Simulation summary

Calculations on Ta2V3Co in R-3m with r²SCAN yield an electrons per atom (filled shells, Ta 5d) of 4.0, a band centre from the Fermi level (filled shells, Ta 5d) of -2.07 eV, an electrons per atom (filled shells, V 3d) of 4.0, a band centre from the Fermi level (filled shells, V 3d) of -1.77 eV, an electrons per atom (filled shells, Co 3d) of 7.8 and a band centre from the Fermi level (filled shells, Co 3d) of -2.58 eV. Calculations on Sn₆Rh₂Ni in No. 14 with r²SCAN yield an electrons per atom (filled shells, Ni 3d) of 8.9, a band centre from the Fermi level (filled shells, Ni 3d) of -2.12 eV, an electrons per atom (filled shells, Rh 4d) of 8.5, a band centre from the Fermi level (filled shells, Rh 4d) of -2.58 eV, an electrons per atom (filled shells, Sn 5s) of 1.5 and a band centre from the Fermi level (filled shells, Sn 5s) of -7.31 eV. With r²SCAN, we obtain for Ga₄AgIr₃Sr₂ in No. 115 an electrons per atom (filled shells, Ir 5d) of 8.3, a band centre from the Fermi level (filled shells, Ir 5d) of -2.44 eV, an electrons per atom (filled shells, Ag 4d) of 9.7, a band centre from the Fermi level (filled shells, Ag 4d) of -5.68 eV, an electrons per atom (filled shells, Ga 4s) of 1.3 and a band centre from the Fermi level (filled shells, Ga 4s) of -6.86 eV. Calculations on Au5Al2Sn2 in P-1 with r²SCAN yield an electrons per atom (filled shells, Sn 5p) of 2.6 and a band centre from the Fermi level (filled shells, Sn 5p) of -3.57 eV. With r²SCAN, we obtain for cubic CsClO₄ an electrons per atom (filled shells, Cs 5p) of 6.0, a band centre from the valence band top (filled shells, Cs 5p) of -5.43 eV, an electrons per atom (filled shells, Cl 3p) of 1.4, a band centre from the valence band top (filled shells, Cl 3p) of -6.96 eV, an electrons per atom (filled shells, O 2p) of 4.7 and a band centre from the valence band top (filled shells, O 2p) of -2.49 eV. With r²SCAN, we obtain for Al₂Zn₇Ag₃ in No. 10 an electrons per atom (filled shells, Ag 4d) of 9.8, a band centre from the Fermi level (filled shells, Ag 4d) of -5.48 eV, an electrons per atom (filled shells, Zn 3d) of 10, a band centre from the Fermi level (filled shells, Zn 3d) of -7.97 eV, an electrons per atom (filled shells, Al 3p) of 2.9 and a band centre from the Fermi level (filled shells, Al 3p) of -3.71 eV. With r²SCAN, we obtain for Al₃ScGe₃ in No. 148 an electrons per atom (filled shells, Ge 4p) of 3.2 and a band centre from the Fermi level (filled shells, Ge 4p) of -3.16 eV. With r²SCAN+U, we obtain for Ga₂FeAc₃O₉ in No. 164 an electrons per atom (filled shells, Fe 3d) of 5.6, a band centre from the valence band top (filled shells, Fe 3d) of -5.81 eV, an electrons per atom (filled shells, Ga 4s) of 0.4, a band centre from the valence band top (filled shells, Ga 4s) of -6.52 eV, an electrons per atom (filled shells, Ga 4p) of 0.7 and a band centre from the valence band top (filled shells, Ga 4p) of -4.35 eV. With r²SCAN, we obtain for Y4Au9Al13 in P-6m2 an electrons per atom (filled shells, Y 4d) of 2.1, a band centre from the Fermi level (filled shells, Y 4d) of -2.48 eV, an electrons per atom (filled shells, Au 5d) of 9.5, a band centre from the Fermi level (filled shells, Au 5d) of -6.01 eV, an electrons per atom (filled shells, Al 3p) of 2.4 and a band centre from the Fermi level (filled shells, Al 3p) of -3.88 eV. With r²SCAN+rVV10, we obtain for C₁₅H₁₂BrFN₂O₄ in No. 1 an electrons per atom (filled shells, C 2p) of 2.8, a band centre from the valence band top (filled shells, C 2p) of -4.37 eV, an electrons per atom (filled shells, H 1s) of 0.7, a band centre from the valence band top (filled shells, H 1s) of -5.30 eV, an electrons per atom (filled shells, O 2p) of 4.3 and a band centre from the valence band top (filled shells, O 2p) of -3.58 eV. With r²SCAN, we obtain for LaMg11Rh in C2/m an electrons per atom (filled shells, La 5d) of 3.1, a band centre from the Fermi level (filled shells, La 5d) of -1.24 eV, an electrons per atom (filled shells, La 4f) of 0.1, a band centre from the Fermi level (filled shells, La 4f) of -0.98 eV, an electrons per atom (filled shells, Rh 4d) of 9.0 and a band centre from the Fermi level (filled shells, Rh 4d) of -1.97 eV. With r²SCAN, we obtain for MgAu2Zn in P4/mmm an electrons per atom (filled shells, Au 5d) of 9.8, a band centre from the Fermi level (filled shells, Au 5d) of -5.12 eV, an electrons per atom (filled shells, Zn 3d) of 10 and a band centre from the Fermi level (filled shells, Zn 3d) of -7.76 eV. Calculations on Cs2Rb3AuP2 in P63/mmc with r²SCAN+rVV10 yield an electrons per atom (filled shells, P 3p) of 4.6 and a band centre from the valence band top (filled shells, P 3p) of -1.20 eV. Calculations on Zn₂Pd₅La₅ in No. 12 with r²SCAN yield an electrons per atom (filled shells, Zn 3d) of 9.9 and a band centre from the Fermi level (filled shells, Zn 3d) of -7.51 eV. With r²SCAN, we obtain for SrPdCuSb2 in I-4m2 an electrons per atom (filled shells, Pd 4d) of 9.5, a band centre from the Fermi level (filled shells, Pd 4d) of -3.32 eV, an electrons per atom (filled shells, Cu 3d) of 9.8, a band centre from the Fermi level (filled shells, Cu 3d) of -3.20 eV, an electrons per atom (filled shells, Sb 5s) of 1.7 and a band centre from the Fermi level (filled shells, Sb 5s) of -10.00 eV. Calculations on PdGdSi in No. 59 with r²SCAN yield an electrons per atom (filled shells, Si 3p) of 3.0 and a band centre from the Fermi level (filled shells, Si 3p) of -2.88 eV. Calculations on In₂AuSe in No. 36 with r²SCAN+rVV10 yield an electrons per atom (filled shells, Au 5d) of 9.6, a band centre from the Fermi level (filled shells, Au 5d) of -4.97 eV, an electrons per atom (filled shells, In 5s) of 1.3, a band centre from the Fermi level (filled shells, In 5s) of -5.16 eV, an electrons per atom (filled shells, In 5p) of 1.7 and an electrons per atom (filled shells, Se 4p) of 4.5. Calculations on Zn₃AgLa₂Ge₄ in No. 115 with r²SCAN yield an electrons per atom (filled shells, Zn 3d) of 9.9, a band centre from the Fermi level (filled shells, Zn 3d) of -8.10 eV, an electrons per atom (filled shells, Ge 4s) of 1.6, a band centre from the Fermi level (filled shells, Ge 4s) of -8.89 eV, an electrons per atom (filled shells, Ge 4p) of 3.3 and a band centre from the Fermi level (filled shells, Ge 4p) of -3.24 eV. Calculations on DyCoSn in Pnma with r²SCAN yield an electrons per atom (filled shells, Sn 5p) of 3.2 and a band centre from the Fermi level (filled shells, Sn 5p) of -2.72 eV. With r²SCAN, we obtain for CaS2 in I4/mcm an electrons per atom (filled shells, S 3p) of 4.8 and a band centre from the valence band top (filled shells, S 3p) of -3.64 eV. With r²SCAN+rVV10, we obtain for C₁₀H₈N₂S₂ in No. 14 an electrons per atom (filled shells, S 3p) of 3.9 and a band centre from the valence band top (filled shells, S 3p) of -3.62 eV. Calculations on Y8Zn2Ga in C2/m with r²SCAN yield an electrons per atom (filled shells, Y 4d) of 2.2, a band centre from the Fermi level (filled shells, Y 4d) of -1.31 eV, an electrons per atom (filled shells, Zn 3d) of 9.9, a band centre from the Fermi level (filled shells, Zn 3d) of -7.33 eV, an electrons per atom (filled shells, Ga 4s) of 1.2 and a band centre from the Fermi level (filled shells, Ga 4s) of -6.41 eV. With r²SCAN, we obtain for In₃Ag₄Sc₂ in No. 164 an electrons per atom (filled shells, Sc 3d) of 1.9, a band centre from the Fermi level (filled shells, Sc 3d) of -1.90 eV, an electrons per atom (filled shells, Ag 4d) of 9.8, a band centre from the Fermi level (filled shells, Ag 4d) of -5.44 eV, an electrons per atom (filled shells, In 5s) of 1.2 and a band centre from the Fermi level (filled shells, In 5s) of -6.18 eV. With r²SCAN, we obtain for La2Al3Si4 in Cmce an electrons per atom (filled shells, Si 3p) of 2.8 and a band centre from the Fermi level (filled shells, Si 3p) of -3.14 eV.